Simulation summary

r²SCANh run on Zn2GaPN4 (I-4) finished: calculated VBM–CBM gap = 3.7 eV
HSE run on Sr2Pr3As4Br (P63/mmc) (remark: 4f levels left out) finished: calculated VBM–CBM gap = 0.2 eV
DD-r²SCANH with spin-orbit coupling run on wurtzite GaAs (P63mc) finished: calculated VBM–CBM gap = 1.3 eV [observed: GaAs (F-43m): band gap = 1.43 eV (bulk)]
r²SCAN+rVV10 run on HgNbS2 (Pmc21) finished: calculated VBM–CBM gap = 0.0 eV
HSE run on Cs4BeBi2 (R-3m) finished: calculated VBM–CBM gap = 1.3 eV
r²SCAN run on Sc2TcAu (P4/mmm) finished: calculated VBM–CBM gap = 0.0 eV
HSE run on Ag2In2Mo9Se11 (C2/c) finished: calculated VBM–CBM gap = 1.4 eV
HSE run on Hf7ZrO16 (P1) finished: calculated VBM–CBM gap = 5.9 eV
DD-RSH-CAM with spin-orbit coupling run on cotunnite HfO2 (Pnma) finished: calculated VBM–CBM gap = 5.6 eV [observed: HfO2 (amorphous): band gap = 5.7 eV (electron energy loss spectroscopy)]
HSE run on Ba3V2S8 (I-43d) finished: calculated VBM–CBM gap = 2.5 eV
HSE run on In2WN4 (Fd-3m) finished: calculated VBM–CBM gap = 2.6 eV
HSE run on KNbO3 (Amm2) finished: calculated VBM–CBM gap = 3.4 eV
r²SCAN run on Sc2W4Si3C3 (C2/m) finished: calculated VBM–CBM gap = 0.0 eV
HSE run on Cs2WO3S (P-3) finished: calculated VBM–CBM gap = 4.4 eV
r²SCAN run on BaTcO3 (Pm-3m) finished: calculated VBM–CBM gap = 1.5 eV
r²SCAN+rVV10 run on Rb11Bi5O12 (Cm) finished: calculated VBM–CBM gap = 1.4 eV
r²SCAN+D4 run on Zr2PTe2 (R-3m) finished: calculated VBM–CBM gap = 0.0 eV
DD-r²SCANH run on Li5Mg2AlP4 (I-42m) finished: calculated VBM–CBM gap = 2.6 eV
r²SCAN run on Be2PdS3 (P42/mmc) finished: calculated VBM–CBM gap = 1.4 eV
r²SCAN run on TiGe (Cmcm) finished: calculated VBM–CBM gap = 0.0 eV
r²SCAN+rVV10 run on Cs2HgSbCl6 (Fm-3m) finished: calculated VBM–CBM gap = 0.0 eV
HSE run on Sb2B3N3 (P321) finished: calculated VBM–CBM gap = 1.3 eV
HSE run on TlBiSe2 (R-3m) finished: calculated VBM–CBM gap = 0.5 eV
HSE run on chalcopyrite ZnSnP2 (I-42d) finished: calculated VBM–CBM gap = 1.7 eV [observed: band gap = 1.66 eV (chalcopyrite, at Γ)]